Relaxed structures from a DFT study of interstitial C at the Si core of the Frank partial of vacancy type in SiC (P63mc)

They can include metastable forms and reference structures, such as a clean host or a free molecule. Learned potentials proposed many of the starting structures, and made any amorphous part.

The defect in the perfect supercell (C385Si384, charge -1, net moment 1 μB), relaxed in r2SCAN:
769
Lattice="15.992 -20.1532 0 15.992 20.1532 0 0 0 12.3107" pbc="T T T"
C 16.473 -17.398 0.002
C 18.043 -15.578 -0.001
Si 16.09 -15.468 0
C 16.017 -13.308 -0.001
C 10.654 -13.23 -0.001
C 21.34 -13.22 -0.001
Si 14.258 -12.644 -0.001
Si 19.56 -12.582 -0.001
C 8.883 -10.702 -0.001
C 14.223 -10.723 -0.001
C 19.557 -10.69 -0.001
Si 10.663 -10.082 -0.001
Si 15.997 -10.095 -0.001
Si 21.328 -10.073 -0.001
C 10.661 -8.191 -0.001
C 15.994 -8.197 -0.001
C 21.326 -8.185 -0.001
Si 7.108 -7.557 -0.001
Si 12.441 -7.566 -0.001
Si 17.768 -7.564 -0.001
Si 23.1 -7.557 -0.001
C 7.108 -5.663 -0.001
C 12.439 -5.669 -0.001
C 17.768 -5.667 -0.001
C 23.098 -5.663 -0.001
Si 5.332 -5.036 -0.001
Si 10.663 -5.043 -0.001
Si 15.991 -5.046 -0.001
Si 21.32 -5.041 -0.001
Si 26.648 -5.044 -0.001
C 10.663 -3.153 -0.001
C 15.99 -3.155 -0.001
C 21.317 -3.153 -0.001
C 26.641 -3.16 -0.001
C 5.334 -3.148 -0.001
Si 3.557 -2.514 -0.001
Si 8.887 -2.52 -0.001
Si 14.215 -2.524 -0.001
Si 19.54 -2.522 -0.001
Si 24.865 -2.523 -0.001
C 30.136 -0.683 -0.001
C 3.568 -0.622 -0.001
C 8.891 -0.625 -0.001
C 14.215 -0.628 -0.001
C 19.537 -0.627 -0.001
C 24.853 -0.631 -0.001
Si 5.345 0.009 -0.001
Si 10.667 -0.002 -0.001
Si 15.99 -0.004 -0.001
Si 21.312 -0.003 -0.001
Si 26.628 -0.008 -0.001
C 5.374 1.899 -0.001
C 10.674 1.887 -0.001
C 15.992 1.886 -0.001
C 21.31 1.886 -0.001
C 26.609 1.88 -0.001
Si 7.142 2.525 -0.001
Si 12.447 2.518 -0.001
Si 17.767 2.518 -0.001
Si 23.085 2.517 -0.001
Si 28.382 2.509 -0.001
Si 2.2 2.694 -0.001
C 7.142 4.418 -0.001
C 12.45 4.413 -0.001
C 17.769 4.413 -0.001
C 23.09 4.412 -0.001
C 28.411 4.408 -0.001
Si 5.364 5.044 -0.001
Si 10.675 5.038 -0.001
Si 15.995 5.038 -0.001
Si 21.318 5.037 -0.001
Si 26.643 5.032 -0.001
C 10.67 6.927 -0.001
C 15.995 6.927 -0.001
C 21.32 6.927 -0.001
Si 8.893 7.559 -0.001
Si 14.219 7.558 -0.001
Si 19.545 7.559 -0.001
Si 24.875 7.555 -0.001
C 8.89 9.453 -0.001
C 14.218 9.452 -0.001
C 19.545 9.454 -0.001
Si 10.664 10.075 -0.001
Si 15.993 10.077 -0.001
Si 21.323 10.077 -0.001
C 10.662 11.963 -0.001
C 15.993 11.965 -0.001
C 21.323 11.966 -0.001
Si 12.438 12.593 -0.001
Si 17.769 12.599 -0.001
C 12.434 14.485 -0.001
C 17.767 14.493 -0.001
Si 15.988 15.117 -0.001
C 15.981 17.005 -0.001
Si 14.181 17.606 -0.001
Si 13.308 -15.115 1.543
C 13.321 -13.23 1.537
Si 11.552 -12.6 1.535
Si 16.881 -12.629 1.515
C 11.549 -10.704 1.537
C 16.886 -10.713 1.537
C 22.218 -10.696 1.539
Si 7.996 -10.079 1.538
Si 13.334 -10.094 1.533
Si 18.659 -10.083 1.54
C 7.996 -8.189 1.538
C 13.328 -8.198 1.537
C 18.659 -8.19 1.539
C 23.99 -8.188 1.538
Si 9.774 -7.561 1.538
Si 15.105 -7.567 1.537
Si 20.434 -7.559 1.538
Si 25.765 -7.559 1.538
C 9.774 -5.665 1.538
C 15.103 -5.669 1.538
C 20.432 -5.664 1.538
C 25.762 -5.666 1.539
Si 7.997 -5.04 1.538
Si 13.328 -5.046 1.538
Si 18.655 -5.043 1.538
Si 23.985 -5.041 1.538
C 7.999 -3.151 1.538
C 13.327 -3.155 1.538
C 18.653 -3.153 1.538
C 23.979 -3.154 1.539
C 29.302 -3.168 1.546
C 2.666 -3.148 1.537
Si 6.222 -2.516 1.538
Si 11.551 -2.523 1.538
Si 16.878 -2.524 1.538
Si 22.203 -2.522 1.538
Si 27.525 -2.528 1.54
C 0.891 -0.616 1.531
C 6.229 -0.622 1.54
C 11.553 -0.627 1.538
C 16.877 -0.628 1.538
C 22.197 -0.628 1.539
C 27.505 -0.64 1.543
Si 2.68 0.013 1.53
Si 8.005 0.001 1.54
Si 13.329 -0.004 1.538
Si 18.651 -0.003 1.538
Si 23.972 -0.004 1.54
Si 29.276 -0.013 1.542
C 8.02 1.89 1.542
C 13.333 1.886 1.538
C 18.651 1.886 1.538
C 23.964 1.885 1.54
Si 9.791 2.52 1.54
Si 15.107 2.518 1.538
Si 20.426 2.518 1.538
Si 25.738 2.515 1.543
C 9.793 4.415 1.54
C 15.109 4.413 1.538
C 20.43 4.413 1.538
C 25.75 4.411 1.54
Si 8.017 5.041 1.541
Si 13.334 5.038 1.538
Si 18.656 5.038 1.538
Si 23.98 5.036 1.539
C 8.009 6.929 1.54
C 13.333 6.926 1.538
C 18.657 6.927 1.538
C 23.983 6.926 1.538
Si 6.23 7.562 1.541
Si 11.556 7.558 1.538
Si 16.882 7.559 1.538
Si 22.209 7.557 1.538
C 11.554 9.452 1.538
C 16.882 9.453 1.538
C 22.21 9.453 1.538
Si 8 10.077 1.538
Si 13.329 10.076 1.538
Si 18.658 10.078 1.538
C 13.328 11.964 1.539
C 18.657 11.967 1.538
Si 15.104 12.597 1.538
Si 20.435 12.598 1.538
C 15.101 14.49 1.538
C 20.434 14.492 1.538
Si 13.319 15.106 1.542
Si 18.657 15.119 1.538
Si 16.88 17.64 1.537
Si 14.959 -17.649 1.584
C 15.042 -15.761 1.583
Si 18.75 -15.043 1.564
C 18.693 -13.176 1.563
C 2.784 1.89 1.574
C 29.192 1.866 1.583
Si 4.529 2.53 1.575
C 4.517 4.425 1.565
Si 17.777 -17.617 3.043
Si 15.986 -20.149 3.068
C 15.986 -18.269 3.054
C 17.785 -15.724 3.056
Si 15.984 -15.125 3.063
C 10.655 -13.227 3.076
C 15.996 -13.235 3.074
C 21.343 -13.216 3.086
Si 14.22 -12.608 3.071
Si 19.563 -12.572 3.091
C 8.883 -10.702 3.077
C 14.218 -10.709 3.077
C 19.558 -10.683 3.086
Si 10.664 -10.082 3.076
Si 15.998 -10.09 3.072
Si 21.33 -10.071 3.08
C 10.662 -8.192 3.077
C 15.993 -8.195 3.076
C 21.327 -8.184 3.078
Si 7.108 -7.558 3.077
Si 12.441 -7.566 3.075
Si 17.768 -7.562 3.076
Si 23.101 -7.556 3.077
C 7.108 -5.663 3.077
C 12.439 -5.669 3.076
C 17.767 -5.666 3.077
C 23.098 -5.663 3.077
Si 5.331 -5.036 3.077
Si 10.663 -5.043 3.077
Si 15.991 -5.045 3.076
Si 21.32 -5.041 3.077
Si 26.648 -5.042 3.079
C 10.664 -3.154 3.077
C 15.99 -3.155 3.077
C 21.316 -3.152 3.077
C 26.641 -3.156 3.081
C 5.332 -3.149 3.077
Si 3.554 -2.513 3.077
Si 8.887 -2.521 3.077
Si 14.215 -2.524 3.076
Si 19.54 -2.522 3.077
Si 24.865 -2.522 3.079
C 3.56 -0.622 3.077
C 8.892 -0.626 3.078
C 14.215 -0.628 3.076
C 19.537 -0.627 3.077
C 24.855 -0.63 3.081
C 30.196 -0.627 3.072
Si 5.342 0.001 3.082
Si 10.668 -0.003 3.078
Si 15.99 -0.004 3.076
Si 21.312 -0.003 3.078
Si 26.629 -0.003 3.081
C 5.384 1.886 3.103
C 10.675 1.887 3.079
C 15.992 1.886 3.076
C 21.309 1.886 3.078
C 26.6 1.883 3.095
Si 7.144 2.522 3.091
Si 12.448 2.518 3.078
Si 17.766 2.518 3.076
Si 23.084 2.518 3.079
Si 28.366 2.516 3.102
C 7.145 4.417 3.088
C 12.45 4.413 3.078
C 17.769 4.413 3.076
C 23.089 4.413 3.078
C 28.401 4.41 3.087
Si 5.372 5.048 3.094
Si 10.675 5.038 3.079
Si 15.995 5.038 3.076
Si 21.317 5.038 3.077
Si 26.638 5.036 3.082
C 10.672 6.927 3.078
C 15.995 6.927 3.077
C 21.319 6.927 3.077
Si 8.894 7.559 3.078
Si 14.22 7.558 3.077
Si 19.545 7.559 3.077
Si 24.875 7.556 3.077
C 8.891 9.454 3.077
C 14.218 9.453 3.077
C 19.545 9.454 3.077
Si 10.665 10.076 3.077
Si 15.994 10.078 3.077
Si 21.323 10.077 3.077
C 10.662 11.963 3.078
C 15.993 11.966 3.077
C 21.323 11.966 3.077
Si 12.438 12.593 3.079
Si 17.769 12.599 3.077
C 12.433 14.484 3.081
C 17.768 14.493 3.076
Si 15.99 15.118 3.076
C 15.988 17.005 3.075
Si 14.207 17.633 3.075
Si 15.101 -17.635 4.609
C 15.105 -15.743 4.618
Si 13.323 -15.123 4.613
Si 18.663 -15.115 4.61
C 13.327 -13.232 4.615
C 18.668 -13.224 4.617
Si 11.551 -12.602 4.614
Si 16.884 -12.604 4.61
C 11.55 -10.705 4.615
C 16.886 -10.705 4.615
C 22.221 -10.695 4.618
Si 7.997 -10.078 4.616
Si 13.331 -10.086 4.614
Si 18.66 -10.075 4.618
C 7.996 -8.189 4.616
C 13.328 -8.195 4.615
C 18.657 -8.186 4.617
C 23.99 -8.187 4.616
Si 9.775 -7.561 4.615
Si 15.105 -7.566 4.614
Si 20.433 -7.557 4.616
Si 25.766 -7.558 4.617
C 9.774 -5.666 4.616
C 15.104 -5.668 4.615
C 20.432 -5.663 4.616
C 25.761 -5.665 4.617
Si 7.997 -5.041 4.616
Si 13.328 -5.046 4.615
Si 18.654 -5.042 4.615
Si 23.984 -5.04 4.617
C 7.999 -3.152 4.616
C 13.327 -3.155 4.615
C 18.653 -3.153 4.615
C 23.979 -3.153 4.617
C 29.313 -3.151 4.616
C 2.664 -3.147 4.615
Si 6.222 -2.519 4.617
Si 11.552 -2.524 4.615
Si 16.877 -2.523 4.615
Si 22.203 -2.521 4.617
Si 27.534 -2.519 4.616
C 0.886 -0.622 4.612
C 6.228 -0.627 4.619
C 11.555 -0.628 4.615
C 16.876 -0.628 4.615
C 22.197 -0.627 4.617
C 27.53 -0.626 4.615
Si 2.664 0.009 4.611
Si 8.005 -0.002 4.618
Si 13.33 -0.004 4.615
Si 18.65 -0.003 4.615
Si 23.972 -0.002 4.618
Si 29.31 0.001 4.614
C 2.666 1.896 4.606
C 8.023 1.886 4.625
C 13.335 1.885 4.615
C 18.649 1.886 4.615
C 23.96 1.886 4.622
C 29.305 1.887 4.617
Si 4.452 2.523 4.616
Si 9.792 2.519 4.621
Si 15.108 2.518 4.615
Si 20.423 2.518 4.615
Si 25.734 2.518 4.625
C 4.457 4.418 4.616
C 9.794 4.414 4.62
C 15.11 4.413 4.615
C 20.428 4.414 4.615
C 25.746 4.413 4.62
Si 8.019 5.041 4.622
Si 13.336 5.038 4.615
Si 18.655 5.038 4.615
Si 23.977 5.038 4.618
C 8.012 6.93 4.619
C 13.334 6.927 4.615
C 18.657 6.927 4.616
C 23.982 6.927 4.616
Si 6.233 7.564 4.62
Si 11.558 7.559 4.616
Si 16.882 7.559 4.616
Si 22.209 7.558 4.616
C 11.556 9.453 4.615
C 16.881 9.454 4.616
C 22.21 9.453 4.616
Si 8.002 10.078 4.617
Si 13.33 10.077 4.616
Si 18.658 10.078 4.616
C 13.329 11.964 4.616
C 18.657 11.967 4.616
Si 15.104 12.598 4.616
Si 20.435 12.598 4.615
C 15.102 14.492 4.615
C 20.434 14.492 4.615
Si 13.323 15.115 4.616
Si 18.657 15.119 4.615
Si 16.878 17.64 4.614
Si 15.99 -20.152 6.154
C 15.99 -18.266 6.154
Si 17.772 -17.632 6.154
C 17.776 -15.737 6.154
Si 15.992 -15.121 6.154
C 10.658 -13.229 6.154
C 15.997 -13.23 6.154
C 21.335 -13.222 6.154
Si 14.218 -12.605 6.154
Si 19.551 -12.596 6.154
C 8.884 -10.702 6.154
C 14.217 -10.707 6.154
C 19.552 -10.699 6.154
Si 10.664 -10.083 6.154
Si 15.996 -10.086 6.154
Si 21.327 -10.075 6.154
C 10.662 -8.192 6.154
C 15.993 -8.194 6.154
C 21.324 -8.186 6.154
Si 7.108 -7.558 6.154
Si 12.441 -7.565 6.154
Si 17.767 -7.559 6.154
Si 23.099 -7.557 6.154
C 7.107 -5.663 6.154
C 12.439 -5.668 6.154
C 17.767 -5.664 6.154
C 23.096 -5.664 6.154
Si 5.33 -5.037 6.154
Si 10.663 -5.044 6.154
Si 15.99 -5.044 6.154
Si 21.319 -5.041 6.154
Si 26.65 -5.039 6.154
C 10.664 -3.154 6.154
C 15.99 -3.154 6.154
C 21.315 -3.152 6.154
C 26.646 -3.152 6.154
C 5.33 -3.15 6.154
Si 3.552 -2.513 6.154
Si 8.888 -2.522 6.154
Si 14.214 -2.524 6.154
Si 19.539 -2.522 6.154
Si 24.869 -2.52 6.154
C 3.554 -0.618 6.154
C 8.894 -0.629 6.154
C 14.215 -0.628 6.154
C 19.536 -0.627 6.154
C 24.864 -0.626 6.154
C 30.201 -0.624 6.154
Si 5.334 0.002 6.154
Si 10.669 -0.004 6.154
Si 15.99 -0.004 6.154
Si 21.31 -0.002 6.154
Si 26.642 0 6.154
C 5.341 1.889 6.154
C 10.681 1.885 6.154
C 15.992 1.886 6.154
C 21.304 1.886 6.154
C 26.636 1.888 6.154
Si 7.121 2.52 6.154
Si 12.451 2.518 6.154
Si 17.766 2.518 6.154
Si 23.076 2.519 6.154
Si 28.421 2.518 6.154
C 7.123 4.416 6.154
C 12.454 4.413 6.154
C 17.769 4.413 6.154
C 23.085 4.414 6.155
C 28.423 4.411 6.155
Si 5.341 5.04 6.154
Si 10.68 5.039 6.154
Si 15.996 5.038 6.154
Si 21.315 5.039 6.155
Si 26.646 5.035 6.154
C 10.674 6.928 6.154
C 15.995 6.927 6.154
C 21.318 6.928 6.154
Si 8.898 7.561 6.154
Si 14.22 7.558 6.154
Si 19.545 7.559 6.154
Si 24.875 7.555 6.154
C 8.893 9.455 6.154
C 14.219 9.452 6.154
C 19.545 9.454 6.154
Si 10.667 10.077 6.154
Si 15.994 10.078 6.154
Si 21.323 10.077 6.154
C 10.664 11.965 6.154
C 15.993 11.966 6.154
C 21.322 11.966 6.154
Si 12.439 12.597 6.154
Si 17.769 12.599 6.154
C 12.436 14.49 6.154
C 17.768 14.493 6.154
Si 15.99 15.118 6.154
C 15.989 17.005 6.154
Si 14.21 17.637 6.154
Si 15.101 -17.635 7.699
C 15.105 -15.743 7.691
Si 13.323 -15.123 7.696
Si 18.663 -15.115 7.699
C 13.327 -13.232 7.694
C 18.668 -13.224 7.692
Si 11.551 -12.602 7.695
Si 16.884 -12.604 7.699
C 11.55 -10.705 7.694
C 16.886 -10.705 7.694
C 22.221 -10.695 7.691
Si 7.997 -10.078 7.693
Si 13.331 -10.086 7.695
Si 18.66 -10.075 7.691
C 7.996 -8.189 7.693
C 13.328 -8.195 7.694
C 18.657 -8.186 7.692
C 23.99 -8.187 7.693
Si 9.775 -7.561 7.693
Si 15.105 -7.566 7.694
Si 20.433 -7.557 7.693
Si 25.766 -7.558 7.692
C 9.774 -5.666 7.693
C 15.104 -5.668 7.693
C 20.432 -5.663 7.693
C 25.761 -5.665 7.692
Si 7.997 -5.041 7.693
Si 13.328 -5.046 7.694
Si 18.654 -5.042 7.694
Si 23.984 -5.04 7.692
C 7.999 -3.152 7.693
C 13.327 -3.155 7.693
C 18.653 -3.153 7.693
C 23.979 -3.153 7.691
C 29.313 -3.151 7.693
C 2.664 -3.147 7.694
Si 6.222 -2.519 7.692
Si 11.552 -2.524 7.693
Si 16.877 -2.523 7.693
Si 22.203 -2.521 7.692
Si 27.534 -2.519 7.693
C 0.886 -0.622 7.697
C 6.228 -0.627 7.69
C 11.555 -0.628 7.693
C 16.876 -0.628 7.693
C 22.197 -0.627 7.692
C 27.53 -0.626 7.693
Si 2.664 0.009 7.697
Si 8.005 -0.002 7.691
Si 13.33 -0.004 7.693
Si 18.65 -0.003 7.693
Si 23.972 -0.002 7.691
Si 29.31 0.001 7.695
C 2.666 1.896 7.703
C 8.023 1.886 7.684
C 13.335 1.885 7.694
C 18.649 1.886 7.694
C 23.961 1.886 7.687
C 29.305 1.887 7.692
Si 4.452 2.523 7.692
Si 9.792 2.519 7.688
Si 15.108 2.518 7.694
Si 20.423 2.518 7.694
Si 25.734 2.518 7.684
C 4.457 4.418 7.693
C 9.794 4.414 7.689
C 15.11 4.413 7.694
C 20.428 4.414 7.694
C 25.747 4.413 7.689
Si 8.019 5.041 7.687
Si 13.336 5.038 7.693
Si 18.655 5.038 7.694
Si 23.977 5.038 7.691
C 8.012 6.93 7.69
C 13.334 6.927 7.693
C 18.657 6.927 7.693
C 23.983 6.927 7.693
Si 6.233 7.564 7.689
Si 11.558 7.559 7.693
Si 16.882 7.559 7.693
Si 22.209 7.558 7.693
C 11.556 9.453 7.693
C 16.881 9.454 7.693
C 22.21 9.453 7.693
Si 8.002 10.078 7.692
Si 13.33 10.077 7.693
Si 18.658 10.078 7.693
C 13.329 11.964 7.693
C 18.657 11.967 7.693
Si 15.104 12.598 7.693
Si 20.435 12.598 7.693
C 15.102 14.492 7.693
C 20.434 14.492 7.694
Si 13.323 15.115 7.693
Si 18.657 15.119 7.693
Si 16.878 17.64 7.694
Si 15.986 -20.149 9.241
Si 15.984 -15.125 9.246
C 10.655 -13.227 9.233
C 15.996 -13.235 9.235
C 21.343 -13.216 9.223
Si 14.22 -12.608 9.238
Si 19.563 -12.572 9.218
C 8.883 -10.702 9.232
C 14.218 -10.709 9.232
C 19.558 -10.683 9.223
Si 10.664 -10.082 9.233
Si 15.997 -10.09 9.237
Si 21.33 -10.071 9.229
C 10.662 -8.192 9.232
C 15.993 -8.196 9.233
C 21.327 -8.184 9.231
Si 7.108 -7.558 9.232
Si 12.441 -7.566 9.234
Si 17.768 -7.562 9.233
Si 23.101 -7.556 9.232
C 7.108 -5.663 9.232
C 12.439 -5.669 9.233
C 17.767 -5.666 9.232
C 23.098 -5.663 9.232
Si 5.331 -5.036 9.232
Si 10.663 -5.043 9.232
Si 15.991 -5.045 9.233
Si 21.32 -5.041 9.232
Si 26.648 -5.042 9.23
C 10.664 -3.154 9.232
C 15.99 -3.155 9.232
C 21.316 -3.152 9.232
C 26.641 -3.156 9.228
C 5.332 -3.149 9.232
Si 3.554 -2.513 9.232
Si 8.887 -2.521 9.232
Si 14.215 -2.524 9.232
Si 19.54 -2.522 9.232
Si 24.865 -2.522 9.23
C 3.56 -0.622 9.232
C 8.892 -0.626 9.231
C 14.215 -0.628 9.232
C 19.537 -0.627 9.232
C 24.855 -0.63 9.229
C 30.196 -0.627 9.236
Si 5.342 0.001 9.227
Si 10.668 -0.003 9.231
Si 15.99 -0.004 9.232
Si 21.312 -0.003 9.231
Si 26.629 -0.003 9.227
C 5.384 1.886 9.206
C 10.675 1.887 9.23
C 15.992 1.886 9.233
C 21.309 1.886 9.231
C 26.6 1.883 9.214
Si 7.144 2.522 9.218
Si 12.448 2.518 9.231
Si 17.766 2.518 9.233
Si 23.084 2.518 9.23
Si 28.366 2.516 9.207
C 7.145 4.417 9.221
C 12.45 4.413 9.231
C 17.769 4.413 9.233
C 23.089 4.413 9.231
C 28.402 4.41 9.223
Si 5.372 5.048 9.215
Si 10.675 5.038 9.23
Si 15.995 5.038 9.233
Si 21.317 5.038 9.232
Si 26.638 5.036 9.228
C 10.672 6.927 9.231
C 15.995 6.927 9.232
C 21.319 6.927 9.232
Si 8.894 7.559 9.231
Si 14.22 7.558 9.232
Si 19.545 7.559 9.232
Si 24.875 7.556 9.232
C 8.891 9.454 9.232
C 14.218 9.453 9.232
C 19.545 9.454 9.232
Si 10.665 10.076 9.232
Si 15.994 10.078 9.232
Si 21.323 10.077 9.232
C 10.662 11.963 9.232
C 15.993 11.966 9.232
C 21.323 11.966 9.232
Si 12.438 12.593 9.23
Si 17.769 12.599 9.232
C 12.433 14.484 9.228
C 17.768 14.493 9.232
Si 15.99 15.118 9.233
C 15.988 17.005 9.234
Si 14.207 17.633 9.234
C 15.986 -18.269 9.254
Si 17.778 -17.617 9.265
C 17.785 -15.724 9.253
Si 14.958 -17.651 10.724
C 15.043 -15.762 10.726
Si 18.75 -15.043 10.744
C 18.693 -13.176 10.746
C 2.783 1.89 10.735
C 29.192 1.866 10.726
Si 4.529 2.53 10.734
C 4.517 4.425 10.744
Si 13.309 -15.115 10.766
C 13.321 -13.23 10.772
Si 11.552 -12.6 10.774
Si 16.881 -12.629 10.794
C 11.549 -10.704 10.772
C 16.886 -10.713 10.772
C 22.218 -10.696 10.77
Si 7.996 -10.079 10.771
Si 13.334 -10.094 10.776
Si 18.659 -10.083 10.769
C 7.996 -8.189 10.771
C 13.329 -8.198 10.772
C 18.659 -8.19 10.77
C 23.99 -8.188 10.771
Si 9.774 -7.561 10.771
Si 15.105 -7.568 10.772
Si 20.434 -7.559 10.771
Si 25.765 -7.559 10.771
C 9.774 -5.665 10.771
C 15.103 -5.669 10.771
C 20.432 -5.664 10.771
C 25.762 -5.666 10.77
Si 7.997 -5.04 10.771
Si 13.328 -5.046 10.771
Si 18.655 -5.043 10.771
Si 23.985 -5.041 10.771
C 7.999 -3.151 10.771
C 13.327 -3.155 10.771
C 18.653 -3.153 10.771
C 23.979 -3.154 10.77
C 29.302 -3.168 10.763
C 2.666 -3.148 10.772
Si 6.222 -2.516 10.771
Si 11.551 -2.523 10.771
Si 16.878 -2.524 10.771
Si 22.203 -2.522 10.771
Si 27.524 -2.528 10.769
C 0.891 -0.616 10.778
C 6.229 -0.622 10.769
C 11.553 -0.627 10.771
C 16.877 -0.628 10.771
C 22.197 -0.628 10.77
C 27.505 -0.64 10.766
Si 2.68 0.013 10.779
Si 8.005 0.001 10.769
Si 13.329 -0.004 10.771
Si 18.651 -0.003 10.771
Si 23.972 -0.004 10.77
Si 29.276 -0.013 10.767
C 8.02 1.89 10.766
C 13.333 1.886 10.771
C 18.651 1.886 10.771
C 23.964 1.885 10.769
Si 9.791 2.52 10.769
Si 15.107 2.518 10.771
Si 20.426 2.518 10.771
Si 25.738 2.515 10.766
C 9.793 4.415 10.769
C 15.109 4.413 10.771
C 20.43 4.413 10.771
C 25.75 4.411 10.769
Si 8.017 5.041 10.768
Si 13.334 5.038 10.771
Si 18.656 5.038 10.771
Si 23.98 5.036 10.77
C 8.009 6.929 10.769
C 13.333 6.926 10.771
C 18.657 6.927 10.771
C 23.983 6.926 10.771
Si 6.23 7.562 10.768
Si 11.556 7.558 10.771
Si 16.882 7.559 10.771
Si 22.209 7.557 10.771
C 11.554 9.452 10.771
C 16.882 9.453 10.771
C 22.21 9.453 10.771
Si 8 10.077 10.771
Si 13.329 10.076 10.771
Si 18.658 10.078 10.771
C 13.328 11.964 10.77
C 18.657 11.967 10.771
Si 15.104 12.597 10.771
Si 20.435 12.598 10.771
C 15.101 14.49 10.771
C 20.434 14.492 10.771
Si 13.319 15.106 10.767
Si 18.657 15.118 10.771
Si 16.88 17.639 10.772
C 15.522 -18.444 12.309
Si 31.907 -0.072 12.309
